Computed values

At the r2SCAN level, V2WO8 (Cm) shows an electronic part of the relative permittivity at the r²SCAN level of 5.53.